Calculations on La3Pd2CuAl3 (P31m) with PBEsol yield a density of states within about 0.4 eV of the Fermi level of 0.551 states/eV per atom.

With PBEsol, we obtain for Va(Mg)× in MgNbPd6 (P4/mmm) (supercell of 32 atoms) a density of states within about 0.4 eV of the Fermi level of 0.684 states/eV per atom.

Calculations on PtSe (Fm-3m) with LAK yield a density of states within about 0.4 eV of the Fermi level of 0.490 states/eV per atom.

With PBEsol, we obtain for Cu(Rh) in Zr6RhSn (Pm-3) (1 out of 4) a density of states within about 0.4 eV of the Fermi level of 1.034 states/eV per atom.

Calculations on Ag substituting for Pd (site 2 of 3) in Hf4RhPd3 (Pm) (1 in 12) with PBEsol yield a density of states within about 0.4 eV of the Fermi level of 0.774 states/eV per atom.

Calculations on Zn(Co) (site 1 of 2) in G-phase Ti6Co7Al16 (1 out of 7) with AM05 yield a density of states within about 0.4 eV of the Fermi level of 0.565 states/eV per atom.

Calculations on Si(Ni)× in ScRuNiSi2 (I-4m2) (supercell of 25 atoms) with PBEsol yield a density of states within about 0.4 eV of the Fermi level of 0.511 states/eV per atom.

With HSE12s, we obtain for Cu(Co) (site 5 of 6) in Co6PdNi (P3m1) (16.7% Cu-doped) a density of states within about 0.4 eV of the Fermi level of 0.286 states/eV per atom, a spin polarisation near the Fermi level of -23.90 %, a net spin moment of the cell of 11.43 μB and a largest spin moment on one atom of 2.303 μB.

With HSE06, we obtain for Sn(Mg) (13-fold site) in Mg6PtGa2 (P31m) (1 out of 36) a density of states within about 0.4 eV of the Fermi level of 0.312 states/eV per atom.

With PBEsol, we obtain for Se(S) in RhBiS2 (R-3m) (1 out of 14) a density of states within about 0.4 eV of the Fermi level of 0.269 states/eV per atom.

Calculations on In4SbTe3 (I4/mmm) with HSE06 yield a density of states within about 0.4 eV of the Fermi level of 0.310 states/eV per atom.

With r2SCAN, we obtain for N(i)× in Ag2Al5 (I4/mmm) (supercell of 35 atoms) a density of states within about 0.4 eV of the Fermi level of 0.327 states/eV per atom.

With HSEsol, we obtain for Ta3VPt4 (Fmm2) a density of states within about 0.4 eV of the Fermi level of 0.390 states/eV per atom, a spin polarisation near the Fermi level of -30.85 %, a largest spin moment on one atom of 1.669 μB and an energy of mixing from VPt and TaPt in the Pmma structure of -82.82 meV/atom.

With PBEsol, we obtain for Sc3TiNiPd3 (C2/c) a density of states within about 0.4 eV of the Fermi level of 0.899 states/eV per atom and an energy of mixing from Sc3TiPd4 and Sc3TiNi4 in the I4/mmm structure of 8.056 meV/atom.

Calculations on BaPbHfNbO6 (F-43m) with HSE03 yield a density of states within about 0.4 eV of the Fermi level of 0.288 states/eV per atom.

With MS-B86bl, we obtain for CaLa2Cu4Si4 (Immm) a density of states within about 0.4 eV of the Fermi level of 0.426 states/eV per atom.